We ran r2SCAN with HSE06 band edges + a polaron self-interaction correction on Zr incorporated on the Al sublattice in InAl<sub>3</sub>P<sub>4</sub> [P-43m, no. 215] (ordered alloy) (remark: less sure for a partly filled d or f shell; the host's gap may be too narrow; this method missed its lab check) and found that its (0/+) donor level above the valence band is 1.58 eV and its donor ionization energy (0/+) is 0.82 eV.
When single K atom on freestanding monolayer 1H-MoS<sub>2</sub> with a top-and-bottom S pair both substituted by O is calculated with HSE06+rVV10 on r2SCAN+rVV10 geometries (remark: not checked against measurements), the barrier to cross the sheet from its landing position is 8.83 eV.
We ran DD-PBE0 on interstitial hydrogen in amorphous indium gallium tin oxide (In:Ga:Sn = 4:1:1) (remark: a learned potential made the glass; not checked against measurements) and found that its inter-sample SD of the (+1/-1) defect transition level from each charge state's minimum-energy site (non-hydride configurations excluded at q = -1) is 0.12 eV.
We ran LAK on r2SCAN geometries on an O atom (bonded to 1 In and 3 Zn; 3.51 Å from the defect) at an O vacancy (charge +2; the missing O was bonded to 4 Zn; nearest metals Zn at 1.9 Å, Zn at 2.1 Å, Zn at 2.4 Å, Zn at 2.9 Å and Zn at 2.9 Å) in amorphous In-Zn oxide (In:Zn = 1:3) (remark: such values missed their lab check; a learned potential made the glass) and found that its NQCC C_Q for ¹⁷O is -2.29 MHz.
We ran PBEsol ΔSCF on r2SCAN+rVV10 geometries on an N atom (in F2N; bonded to 2 F, and to As of the surface) of reacted NF3 (split into F2N (on As) and F (on Ga and In)) on clean In<sub>0.5</sub>Ga<sub>0.5</sub>As(110) surface (areal coverage of 0.69 per square nanometer) (remark: not checked against measurements; the alloy is an ordered stand-in; other products may be lower; less sure, as electrons probably drifted into a level that the hole pulls down) and found that its N 1s binding energy shift relative to N bonded to 3 F in gas-phase NF<sub>3</sub> is -7.51 eV.
When gaseous Mn(SiH3)(CO)5 (name: pentacarbonyl(silyl)manganese) is calculated with binary-encounter-Bethe (BEB) theory on Hartree-Fock orbitals with an ωB97M-V threshold (remark: not checked against measurements; its ionization threshold is unsure), the Maxwellian-averaged ionization rate coefficient at an electron temperature of 2 eV is 4.3e-16 m³/s, the Maxwellian-averaged ionization rate coefficient at an electron temperature of 3 eV is 3.1e-15 m³/s, the Maxwellian-averaged ionization rate coefficient at an electron temperature of 5 eV is 2e-14 m³/s and the Maxwellian-averaged ionization rate coefficient at an electron temperature of 10 eV is 1.1e-13 m³/s.
We ran DFT (PBEsol) on the band of the symmetric Mo-Cl stretch of Cl bonded to Mo (one mode per cell) at the reacting site before the step O-MoCl4* + BEt3 → O-MoEtCl3* + BEt2Cl (earlier: MoCl5 binds at O-H and loses Cl as HCl) on low-cristobalite SiO<sub>2</sub>(101) (single-silanol coverage: 4.9 nm⁻²) (slab model with a cell area of 1.6 nm²) (remark: not checked against measurements; less sure, as it couples to atoms that were held) and found that its out-of-plane IR intensity per cell is 21 km/mol.
When Bi on Ga's site in GaAl3P4 [P-43m] (an ordered alloy) is calculated with DFT (r2SCAN), the bismuth Bader net charge at a total defect charge of +2 is 0.81 e, the bismuth Bader net charge at a total defect charge of +1 is 0.83 e and the bismuth Bader net charge at a total defect charge of 0 is 0.84 e.
When an O atom (neighbours In at 2.08 Å (which has 5 O), In at 2.22 Å (5 O), In at 2.25 Å (5 O), In at 2.36 Å (6 O)) in amorphous In-Ga-Zn oxide (In:Ga:Zn = 10:1:1) (defect-free, quenched sample 5, 1 eV broadening, energy scale calibrated to ZnO's measured peak) is calculated with r2SCAN with a full core hole (remark: not checked against measurements; a learned potential made the glass), the O K-edge absorption cross section at the 1st of 3 peaks is 1.18 Mb, the σ<sub>peak</sub> (O K-edge, 2nd of 3 peaks) is 0.81 Mb and the σ<sub>peak</sub> (O K-edge XAS, peak 3 of 3) is 0.58 Mb.
We ran DFT (PBEsol) on the band of the bend of OH bonded to Ga and In (the higher in wavenumber of 2 such; one mode per cell) at the reacting site before the step O-H* + Si(OEt)4 → O-Si(OEt)3* + EtOH on amorphous InGaZnO4 with 6.9 OH per nm² (1.2 nm² cell) (remark: not checked against measurements; one small patch, and a learned potential made the glass) and found that its out-of-plane IR intensity per cell is 6.8 km/mol.
We ran PBEsol on r2SCAN+rVV10 geometries on a short-circuited Ru(0001)/ZrO<sub>2</sub>(111)/Ru(0001) capacitor with a polar Pca2_1 film (6 cation planes thick, hcp Ru strained to fit the film, abrupt single-domain model, polarization counted from cubic fluorite, with 1/2 N added for each outermost cation at its top interface, polarized toward the top interface) (remark: the same calculation in HSE06 missed its lab check) and found that its electron SBH at the interface on the tail side of the polarization vector is 1.44 eV, its electron barrier height for polarization directed toward the interface is 1.75 eV, its Φ<sub>p</sub> (P pointing away from the interface) is 2.39 eV and its p-type SBH (polarization into the interface) is 2.08 eV.
We ran RPBE on a single Mg adatom at a close-packed step of W(110) (remark: the same calculation in r2SCAN+rVV10 missed its lab check on metal adatoms) and found that its step-foot adsorption energy, E<sub>ads</sub> = E(slab+atom) − E(slab) − E(atom) is -2.272 eV.
When the reaction Rh(cyclo[CH2CH2CHCHCH2CHCHCH])(Cp)* → Rh(Cp)* + cyclo[CH2CH2CHCHCH2CHCHCH]* on Rh(100) is calculated with harmonic transition-state theory on r2SCAN+rVV10//rev-vdW-DF2 (remark: the same calculation in rev-vdW-DF2 missed its lab check on barriers; close to its periodic image, so may depend on the cell's size; DFT didn't follow the whole path; an earlier saddle may be higher), the log10 of the site-normalized backward rate constant in s⁻¹ at unit coverages, 300 °C is 4.1.
When an extra Ir atom in amorphous ZrO2 (mean over cells' lowest sites) is calculated with PBEsol on r2SCAN geometries (remark: not checked against measurements; a learned potential made the glass), the (+/3+) transition level above the valence band is 1.76 eV and the (-/+) transition level above the valence band is 2.43 eV.
When Si on Hf's site next to W on Hf's site in monoclinic HfO2 [P21/c] (charge -2, spin 1, about C1 symmetry, nucleus: Si with 3 O at 1.67 to 1.70 Å, part of the defect, 3.66 Å from the atom with the most spin) is calculated with DD-PBE0 on HSE06 geometries (remark: may be spin-contaminated), the net unpaired spin inside the atomic Voronoi polyhedron is -0.593 electrons.
We ran r2SCAN+rVV10 on the reaction H2O → OH* + H* (dissociative adsorption) on InAs(110) clean surface (1.57 nm² simulation cell) and found that its H-As bond length of the newly formed bond in the product is 1.52 angstrom and its O-In bond length of the newly formed bond in the product is 2.01 angstrom.
When the gas-phase reaction Ru(CH2CHCHCH2)(C6H5C2H5) + Br ⟶ Ru(cyclo[C(CHCH<sub>3</sub>)CHCHCHCHCH])(CH<sub>2</sub>CHCHCH<sub>2</sub>) + HBr, an abstraction (PhEt: ethylbenzene) is calculated with ωB97X-D3(BJ), the Hirshfeld charge of Ru in the first product is 0.33 e, the new Br–H bond length in the second product is 1.42 angstrom, the Mayer bond order of the new Br-H bond in the second product is 0.99 and the Hirshfeld charge on Br in the second product is -0.10 e.
We ran HSE06 at r2SCAN's lattice on a pair made of a Sb vacancy and Si incorporated on the Sb sublattice in GaSb (charge 0, C1 symmetry, local vibrational mode: the 2nd highest of 3) and found that its harmonic wavenumber for a supercell of 64 lattice sites with single-k-point sampling is 369 cm^-1.
When a pair made of Y incorporated on the Al sublattice and C incorporated on the N sublattice in AlN (charge 0, spin 1/2, about C3v symmetry, nucleus: Al with 4 N at 1.88 to 1.89 Å, 4.19 Å from the atom with the most spin, mean of 6 alike) is calculated with PBEsol on HSE06 geometries (remark: the isotropic part lacks core polarization), the ²⁷Al Fermi contact coupling A<sub>iso</sub> is 1.14 MHz and the ²⁷Al anisotropic hyperfine constant b (A∥ = a + 2b) is 0.62 MHz.
We ran harmonic transition-state theory on RPBE//rev-vdW-DF2 on HCOOH* → CHOH* + O* on Mo(321) precovered with 7.2 Cl/nm² (periodic surface cell of 1.11 square nanometres) (remark: the layer rearranges into a higher form than its reference, and a lower one may exist; any barrier to entering the layer is left out) and found that its log10 of the reactive sticking coefficient at 300 °C, neglecting site blocking by the layer is -11.6.
When diffusion of the interstitial F along the Σ5 (310)[001] symmetric tilt grain boundary in fluorite NiSi2 is calculated with DFT (PBEsol) (remark: not checked against measurements), the migration activation energy E<sub>a</sub>,m parallel to [001] is 1.82 eV, the migration activation energy E<sub>a</sub>,m parallel to [1-30] is 1.93 eV, the lowest-direction migration energy relative to bulk is 0.66 eV and the migration barrier in the easiest direction minus the bulk's, plus the segregation energy is -1.41 eV.
We ran harmonic transition-state theory on rev-vdW-DF2 on the elementary step CH<sub>3</sub>CH(CH<sub>3</sub>)OH* ⟶ CH<sub>3</sub>C(CH<sub>3</sub>)OH* + H* on a Ru(0001) surface precovered with hexafluoroacetylacetonate at 1.3 nm⁻² (1.59 nm² cell, hfac: hexafluoroacetylacetonate) (remark: this method missed its lab check on clean surfaces' barriers; may be too fast, as any rise to the separated fragments isn't counted) and found that its log10 of the forward rate constant in s⁻¹ at 200 °C is 4.3, its log10 of the forward rate constant in s⁻¹ at 300 °C is 5.8 and its log10 of the forward rate constant in s⁻¹ at 400 °C is 6.8.
When a complex of one oxygen vacancy and 2 fluorine atoms near the interface of amorphous SiO<sub>2</sub> with the β-Ga<sub>2</sub>O<sub>3</sub>(-201) substrate (depth 1.0 Å in β-Ga<sub>2</sub>O<sub>3</sub> (from interface 1)) is calculated with HISS (remark: one site in one model; not checked against measurements), the E<sub>bind</sub>(2 F) referenced to free atoms, positive for binding, q = 0 for both initial and final states is 9.84 eV, the binding energy (positive if bound) relative to 2 free F atoms (Fermi level at the VBM of β-Ga2O3) is 3.59 eV, the binding energy (positive if bound) relative to 2 free F atoms (Fermi level at mid-gap of β-Ga2O3) is 8.94 eV and the binding energy (positive if bound) relative to 2 free F atoms (Fermi level at the CBM of β-Ga2O3) is 9.84 eV.
When the P vacancy at the In core of the 30° Shockley partial in InP [F-43m] (Burgers vector 1/6⟨112⟩, line along ⟨110⟩, glide plane (111), core structure: glide set, with its core atoms paired along the line, one defect per 16.7 Å of line) is calculated with DFT (r2SCAN) (remark: not checked against measurements; includes the potential of a charged line, which depends on the cell), the ε(+1/-1) − E<sub>VBM</sub>,bulk at the core is 0.80 eV.
We ran HSE06//r2SCAN+rVV10 on the removal of one surface atom as ZnF2(g) on rearranged form of fluorinated wurtzite ZnO(10-10), with F, after adsorbing 0.7 HF per nm² (1.34 nm² cell) (remark: not checked against measurements; a rebuilt layer, which a real surface needn't reach; an upper bound) and found that its energy of removal at the most favourable site found, using surface ligands where any are needed is 3.19 eV.
When a tetragonal P4mm KNbO<sub>3</sub>(001) ferroelectric capacitor with Pt(001) electrodes under short-circuit boundary conditions (16 cation planes, NbO<sub>2</sub>/KO terminated (bottom/top), fcc Pt electrodes strained to the film, abrupt monodomain model, P pointing toward the top interface) is calculated with r2SCAN+rVV10 (remark: not checked against measurements), the through-thickness strain in the middle of the film relative to bulk strained to the same in-plane lattice is 0.0 % and the average out-of-plane polar cation–anion displacement in the bulk is 0.14 angstrom.
When H<sub>3</sub>O⁺-mediated hydrolytic rupture of the Hf–N bond of the oxidized hafnium nitride surface model HfF<sub>3</sub>-NH<sub>2</sub> in aqueous acid (reactants plus 3 explicit H2O, etchant conc. 1 M, hydrolysis route) is calculated with ωB97M-V/SMD//B3LYP-D4 (remark: this method missed its lab check; the change with temperature is unreliable; the metal has fewer neighbors than in many solids, so may react far more easily than its film; the metal may hold too few waters; ωB97M-V's barriers on metals are below measured ones), the effective activation Gibbs energy at 80 °C (maximum rise above the lowest preceding minimum, reactants included) is 43.2 kJ/mol, the log10(k<sub>Eyring</sub>/s⁻¹) per bond at 80 °C with 1 mol/L etchant is 6.5, the effective activation Gibbs energy at 160 °C (maximum rise above the lowest preceding minimum, reactants included) is 43.1 kJ/mol and the log10(k<sub>Eyring</sub>/s⁻¹) per bond at 160 °C with 1 mol/L etchant is 7.8.
We ran DFT (r2SCAN) on a Zn atom (bonded to 4 O; 3.99 Å from the defect) at an O vacancy with one H 3.7 Å away (charge -1; as H on metal; the missing O was bonded to 3 In; the metals nearest to the vacant site are In at 1.9 Å, In at 2.0 Å, In at 2.4 Å, In at 2.7 Å and Zn at 4.0 Å) in non-crystalline In-Zn oxide of metal composition In:Zn = 5:1 (remark: such values missed their lab check; a learned potential made the glass; the structure isn't a minimum in HSE06; it may ionize in a larger cell; metals trap two of the electrons, and in HSE06 such forms are almost never as stable as charge +1) and found that its ⁶⁷Zn C_Q is -18.6 MHz and its EFG tensor asymmetry is 0.47.
We ran harmonic transition-state theory on optB88-vdW//rev-vdW-DF2 on the reaction Ni(Me-amd)* → Ni(CH3NC(CH3)NCH2)* + H* on Al-terminated Ni2Al3(10-11) (Me-amd: N,N'-dimethylacetamidinate) (remark: the same calculation in rev-vdW-DF2 missed its lab check on barriers; the barrier may be too low, as DFT didn't follow the whole path) and found that its log10 of the forward rate constant in s⁻¹ at 200 °C is 6.3, its log10 of the forward rate constant in s⁻¹ at 300 °C is 7.4, its log10 of the forward rate constant in s⁻¹ at 400 °C is 8.3 and its log10 of the site-normalized backward rate constant in s⁻¹ at unit coverages, 300 °C is 3.9.
When vanadium (V, which isn't a vacancy) on Ga's site in zinc-blende GaAs [F-43m] (in its lowest form at each charge) is calculated with hybrid DFT (HSE06), the relaxation volume of the defect with charge 0 is 2.1 Å³, the formation energy sensitivity to equibiaxial tensile strain in the (001) plane for the defect with charge 0, ∂E<sub>form</sub>/∂ε is -11 meV/% and the ∂E<sub>form</sub>/∂ε for [110] uniaxial loading with free lateral relaxation, tensile strain positive, charge 0 is -5 meV/%.
We ran DFT (r2SCAN) on F on C's site next to a vacancy of Si in 4H-SiC [P63mc] (4H polytype, charge -3, on the Si site with 4 C at 1.88 to 1.89 Å and the C site with 4 Si at 1.88 to 1.90 Å) (remark: such values missed their lab check) and found that its C 1s binding energy shift from the defect-free crystal in the initial-state approximation, for one atom 2.3 Å from the defect centre (lower value of 2 site types at this distance) is -2.94 eV, its initial-state C 1s core-level binding energy shift relative to the pristine crystal for an atom 2.3 Å from the defect center (higher value of 2 inequivalent site types at that distance) is -2.80 eV, its C 1s E<sub>B</sub>(defective) − E<sub>B</sub>(pristine) in the initial-state picture for an atom 2.7 Å from the defect centre is -2.72 eV, its C 1s binding energy shift from the defect-free crystal in the initial-state approximation, for one atom 3.1 Å from the defect centre (lower value of 2 site types at this distance) is -1.14 eV and its initial-state C 1s core-level binding energy shift relative to the pristine crystal for an atom 3.1 Å from the defect center (higher value of 2 inequivalent site types at that distance) is -1.07 eV.
We ran ωB97M-V/SMD//B3LYP-D4 on the second transition state in the aqueous cleavage of the B-O bond of B(OH)2-OSi(OH)3 (a cluster model of borosilicate glass) by HF (2 further explicit waters, etchant at 1 mol/L, associative path; at this point: H transfer) and found that its bond order (Wiberg) of the B–O linkage to the departing fragment is 0.58, its IAO partial charge of the central B is 0.96 e and its net atomic charge of the leaving O from IAO population analysis is -0.81 e.